Computed values

Task: estimate the DFT-r2SCAN result for Ag5 In4 Sr2 [Fmmm, #69].
Answer: In quadrupolar coupling constant CQ (absolute value) 215 MHz and highest NQR transition frequency for In 35.7 MHz

Task: estimate the r2SCAN+rVV10 result for AuC3NH5Cl [P2_1/m, #11].
Answer: Cl quadrupolar coupling constant CQ (absolute value) 32.2 MHz and highest NQR transition frequency for Cl 16.1 MHz

Q: What does DFT-r2SCAN give for Y3Al2Ge2 [Immm]?
A: The Ge quadrupolar coupling constant CQ (absolute value) is 22.0 MHz and the highest NQR transition frequency for Ge is 3.60 MHz.

Task: estimate the r2SCAN+U result for brannerite-type CuV2O6 [C2/m].
Answer: V quadrupolar coupling constant CQ (absolute value) 6.15 MHz and highest NQR transition frequency for V 1.28 MHz

Task: estimate the DFT-r2SCAN result for RbCl2F8 [C2/m].
Answer: Cl quadrupolar coupling constant CQ (absolute value) 117 MHz and highest NQR transition frequency for Cl 58.6 MHz

Task: estimate the DFT-r2SCAN result for Ba1 Br1 F5 Sn2 [P4/nmm, #129].
Answer: Br quadrupolar coupling constant CQ (absolute value) 9.66 MHz and highest NQR transition frequency for Br 4.83 MHz

Task: estimate the DFT-r2SCAN result for H2 O6 Se2 Zn1 [P2_1/c, #14].
Answer: H quadrupolar coupling constant CQ (absolute value) 0.177 MHz, highest NQR transition frequency for H 0.140 MHz, principal EFG component Vzz at the Se site -39.0 ×10²¹ V/m² and quadrupole asymmetry parameter for selenium 0.45

Task: estimate the r2SCAN+U result for BaLaNiO4 [I4mm].
Answer: La quadrupolar coupling constant CQ (absolute value) 44.8 MHz, highest NQR transition frequency for La 9.60 MHz, principal EFG component Vzz at the Ni site 0.69 ×10²¹ V/m², quadrupole asymmetry parameter for nickel 0.00, Ni quadrupolar coupling constant CQ (absolute value) 2.71 MHz and highest NQR transition frequency for Ni 1.35 MHz

Task: estimate the r2SCAN+rVV10 result for Br6 Ga1 K2 Tl3 [C2/m, #12].
Answer: Ga quadrupolar coupling constant CQ (absolute value) 2.54 MHz and highest NQR transition frequency for Ga 1.31 MHz

Task: estimate the r2SCAN+rVV10 result for Rb2BeSnTe4 [Fddd].
Answer: Be quadrupolar coupling constant CQ (absolute value) 0.097 MHz, highest NQR transition frequency for Be 0.053 MHz, principal EFG component Vzz at the Sn site -0.68 ×10²¹ V/m², quadrupole asymmetry parameter for tin 0.63, principal EFG component Vzz at the Te site 41.9 ×10²¹ V/m² and quadrupole asymmetry parameter for tellurium 0.64

Q: What does DFT-r2SCAN give for BaNb2O6 [Pmma]?
A: The Nb quadrupolar coupling constant CQ (absolute value) is 60.8 MHz and the highest NQR transition frequency for Nb is 10.1 MHz.

Task: estimate the DFT-r2SCAN result for Pd1 Pt2 V1 [I4/mmm, #139].
Answer: Pd quadrupolar coupling constant CQ (absolute value) 124 MHz and highest NQR transition frequency for Pd 37.3 MHz

Q: What does DFT-r2SCAN give for Cu1 Sn1 Sr1 [P-6m2, #187]?
A: The Cu quadrupolar coupling constant CQ (absolute value) is 38.9 MHz, the highest NQR transition frequency for Cu is 19.5 MHz, the principal EFG component Vzz at the Sn site is 13.9 ×10²¹ V/m² and the quadrupole asymmetry parameter for tin is 0.00.

Q: What does DFT-r2SCAN give for Hf1 Pd1 Ti1 [P4/mmm, #123]?
A: The Ti quadrupolar coupling constant CQ (absolute value) is 8.28 MHz and the highest NQR transition frequency for Ti is 1.77 MHz.

Q: What does DFT-r2SCAN give for Co1 Ga4 Zn1 [Ibam, #72]?
A: The Zn quadrupolar coupling constant CQ (absolute value) is 26.1 MHz and the highest NQR transition frequency for Zn is 7.76 MHz.

Task: estimate the DFT-r2SCAN result for ZrNbCo [Fmmm].
Answer: Nb quadrupolar coupling constant CQ (absolute value) 35.6 MHz, highest NQR transition frequency for Nb 5.94 MHz, principal EFG component Vzz at the Co site 1.61 ×10²¹ V/m², quadrupole asymmetry parameter for cobalt 0.49, Co quadrupolar coupling constant CQ (absolute value) 16.4 MHz and highest NQR transition frequency for Co 3.42 MHz

Q: What does DFT-r2SCAN give for Hf1 P4 Sc1 Zr2 [P2/m, #10]?
A: The Hf quadrupolar coupling constant CQ (absolute value) is 203 MHz and the highest NQR transition frequency for Hf is 42.9 MHz.

Task: estimate the DFT-r2SCAN result for S1 Se1 Si2 Zr2 [P4mm, #99].
Answer: S quadrupolar coupling constant CQ (absolute value) 4.53 MHz and highest NQR transition frequency for S 2.26 MHz

Task: estimate the DFT-r2SCAN result for Al2 In1 Ti3 [P4/mmm, #123].
Answer: Al quadrupolar coupling constant CQ (absolute value) 7.89 MHz and highest NQR transition frequency for Al 2.37 MHz

Task: estimate the DFT-r2SCAN result for Ba2 Gd1 Nb1 O6 [I4/m, #87].
Answer: Gd quadrupolar coupling constant CQ (absolute value) 0.775 MHz, highest NQR transition frequency for Gd 0.387 MHz, principal EFG component Vzz at the Nb site 0.25 ×10²¹ V/m², quadrupole asymmetry parameter for niobium 0.00, Nb quadrupolar coupling constant CQ (absolute value) 1.92 MHz and highest NQR transition frequency for Nb 0.320 MHz

Q: What does r2SCAN+U+rVV10 give for KCaMnBr6 [P-31c]?
A: The Ca quadrupolar coupling constant CQ (absolute value) is 0.672 MHz, the highest NQR transition frequency for Ca is 0.144 MHz, the principal EFG component Vzz at the Mn site is -0.57 ×10²¹ V/m², the quadrupole asymmetry parameter for manganese is 0.00, the Mn quadrupolar coupling constant CQ (absolute value) is 4.52 MHz and the highest NQR transition frequency for Mn is 1.36 MHz.

Q: What does DFT-r2SCAN give for Ir2 Mg1 Ta1 [Pmmm, #47]?
A: The Ta quadrupolar coupling constant CQ (absolute value) is 235 MHz and the highest NQR transition frequency for Ta is 50.1 MHz.

Task: estimate the DFT-r2SCAN result for CaMgRh2Ge2 [P4mm].
Answer: Mg quadrupolar coupling constant CQ (absolute value) 2.64 MHz, highest NQR transition frequency for Mg 0.793 MHz, principal EFG component Vzz at the Rh site -2.19 ×10²¹ V/m² and quadrupole asymmetry parameter for rhodium 0.24

Q: What does DFT-r2SCAN give for Ga1 Mo2 O8 Rb1 [P-3m1, #164]?
A: The Ga quadrupolar coupling constant CQ (absolute value) is 1.71 MHz, the highest NQR transition frequency for Ga is 0.856 MHz, the principal EFG component Vzz at the Mo site is 2.38 ×10²¹ V/m², the quadrupole asymmetry parameter for molybdenum is 0.00, the Mo quadrupolar coupling constant CQ (absolute value) is 1.27 MHz and the highest NQR transition frequency for Mo is 0.380 MHz.